First-principles data

1. reaction Ti(CH3)2Cp2(g) + 3 Al(C2H5)3(g) → Al3Ti(s) + 12/5 CpH(g) + 9 C2H4(g) + 53/10 H2(g): optB88-vdW//rev-vdW-DF2 (remark: this method missed its lab check, putting depositions too far uphill) E_elec(products) − E_elec(reactants) 9.69 eV, Gibbs reaction energy at 200 °C, all gases at 1 bar each 0.40 eV, Gibbs reaction energy at 300 °C, all gases at 1 bar each -1.23 eV, Gibbs reaction energy at 400 °C, all gases at 1 bar each -2.84 eV
2. amorphous In-Ga-Zn oxide (In:Ga:Zn = 1:1:4), In atom (with a share of the trapped electrons; neighbours O at 2.15, 2.17, 2.27, 2.36 and 2.53 Å; nearest metal In at 2.90 Å; 3.18 Å from the defect) at interstitial H (charge -1; as a hydroxyl; nearest metals Zn at 2.2 Å, Zn at 2.7 Å, In at 2.7 Å, Zn at 2.7 Å and Zn at 2.8 Å): DFT (r2SCAN) (remark: a learned potential made the glass; it may ionize in a larger cell; metals trap two of the electrons, and in HSE06 such forms are almost never as stable as charge +1) Δns in the atomic sphere relative to the same atom without the defect 0.09
3. gas-phase dissociative electron attachment e⁻ + Se(SiMe3)2 → Se(SiMe3) + SiMe3⁻: B2GP-PLYP-D3(BJ)//ωB97X-D3(BJ) (remark: not checked against measurements) thermodynamic energy threshold E_thr at 0 K 2.80 eV
4. Ti(CH₃)Cl₂* → TiCl₂* + CH₃* on Si-terminated C54-TiSi₂(111): harmonic transition-state theory on rev-vdW-DF2 (remark: this method missed its lab check on barriers) log10 of the reverse rate constant in s⁻¹ at 300 °C, per site at unit coverages 8.1
5. a 4-layer stack of MoS2 in AbA CaC AbA BaB stacking, sites lettered from the bottom, anions in capitals: r²SCAN+rVV10 (remark: not checked against measurements) interlayer binding energy Eb per interface 22.12 meV Å⁻², potential step (top vacuum minus bottom vacuum) -0.7 mV, OOP 2D polarization (positive when pointing up) -0.006 pC/m
6. atomic Al adsorbed on Ru(10-11): RPBE//rev-vdW-DF2 (remark: the same calculation in rev-vdW-DF2 missed its lab check) ΔE_form vs. Al(s) -1.19 eV
7. amorphous InGaZnO₄, O atom (bonded to 2 Ga and 1 Zn; 2.32 Å from the defect) at an O vacancy holding one H (charge -1; as H on metal; the missing O was bonded to 3 In and 1 Ga; nearest metals In at 1.6 Å, In at 1.8 Å, In at 2.2 Å, Zn at 3.5 Å and Ga at 3.6 Å): HSE06 on r²SCAN geometries (remark: such values missed their lab check; a learned potential made the glass; metals trap two of the electrons, and in HSE06 such forms are almost never as stable as charge +1) ¹⁷O quadrupole coupling C_Q (eQV_zz/h) 5.79 MHz
8. germanium, interstitial germanium, at the measured lattice, charge +1, spin 1/2, about Cs symmetry, nucleus: Ge with 5 Ge at 2.41 to 2.82 Å, 5.13 Å from the atom with the most spin: hybrid DFT (HSE06) (remark: this charge is never the stable one; the isotropic part lacks core polarization) ⁷³Ge A-tensor principal component with the smallest absolute value -15.7 MHz, germanium-73 hyperfine tensor eigenvalue with the middle absolute value -16.3 MHz, principal component of A(⁷³Ge) with the largest absolute value -21.4 MHz
9. one added water molecule (whole or as two hydroxyls) in amorphous Ga-Zn oxide (Ga:Zn = 1:5), mean over sites beside voids, Fermi level at the conduction band minimum, against water vapour: hybrid DFT (HSE06) (remark: a learned potential made the glass; not checked against measurements, and a related check on crystals missed; without dispersion) formation energy (charge 0, as two hydroxyls) -1.30 eV, formation energy (charge 0, as a whole molecule) -0.56 eV
10. missing oxygen atom near the interface of o-Hf₀.₅Zr₀.₅O₂(100) on a-SiO₂, layer: amorphous SiO₂, distance from interface 2: 5.8 Å, bonded atoms: 2 Si: hybrid DFT (HSE06) (remark: one site in one model; shallow levels aren't counted) stable charge state with the Fermi level at the VBM of orthorhombic Hf₀.₅Zr₀.₅O₂ 2 e, favored charge state at EF = EC of orthorhombic Hf₀.₅Zr₀.₅O₂ 0.00 e
11. wurtzite AlN in P63mc, As on Al's site, charge -3, spin 1/2, about C1 symmetry, nucleus: Al with 4 N at 1.87 to 1.95 Å and 1 As at 2.52 Å, 2.52 Å from the atom with the most spin: PBEsol on HSE06 geometries (remark: this charge is never the stable one; the isotropic part lacks core polarization) ²⁷Al isotropic hyperfine coupling constant 39.8 MHz, b(²⁷Al) = (A∥ − A_iso)/2 8.35 MHz
12. Cl-terminated Si₀.₅Ge₀.₅(100)-(2×1) with one Cl per dimer atom, etch step (*Ge)2SiCl2 + HCl(g) → (*Ge)SiCl3 + *GeH (HCl breaking the Si-Ge back bond; once the site has reacted with 1 Cl2), Si site with initial bond lengths Si-Cl 2.03, 2.09 Å and Si-Ge 2.37, 2.43 Å, breaking the 2.37 Å bond, 1.22 nm² cell: r²SCAN+rVV10 (remark: not checked against measurements; includes the strain of a crowded layer; one random arrangement of the alloy; other bonds change too) energy change on forming the product from the separated reactants 0.00 eV
13. monoclinic HfO₂(1̄11) hydroxylated to 2.3 bridged and 2.3 terminal OH groups/nm², O atom (bonded to C and Si) of intact adsorbed SiPh(OMe)3, areal coverage of 0.76 per square nanometer: r²SCAN ΔSCF on r²SCAN+rVV10 geometries (remark: its lab check passed, but had no case like this) O 1s binding energy (referenced to the vacuum level of the adsorbate-free surface, calibrated to one measured line) 536.49 eV, XPS chemical shift of O 1s from the substrate component 1.29 eV, ΔBE_initial(O 1s) vs. substrate peak -0.20 eV, O 1s core-level shift from the substrate line (final-state part only) 1.49 eV
14. F_O in amorphous In-Ga-Zn-O (In:Ga:Zn = 2:1:2), averaged over sites, EF = CBM, ½F₂ and ½O₂ references: DFT (r2SCAN) (remark: a learned potential made the glass; not checked against measurements; some sites trap no further electrons; some of its traps are shallow in r2SCAN, and may ionise in a larger cell) defect formation energy, q = -1 1.00 eV
15. gaseous CF2Cl, name: chlorodifluoromethyl radical: CCSD(T)//ωB97X-D3(BJ) adiabatic ionization energy 8.50 eV, adiabatic electron affinity Eea 2.04 eV
16. β-trisilicon tetranitride, interstitial hydrogen, overall spin moment 0 μB when the defect charge is +1, 1 μB when it is 0, metastable arrangement when it is +1: hybrid DFT (HSE06) (remark: a lower electronic state was found; one charge is never the lowest (negative U); one vibration describes it poorly; such values missed their lab check) electron–phonon coupling strength (Huang–Rhys factor) in charge state +1, from the geometry of charge state 0 14, effective vibrational energy ħΩ of the charge +1 state along the +1/0 configuration coordinate 344 meV, effective vibrational energy ħΩ of the charge 0 state along the +1/0 configuration coordinate 66 meV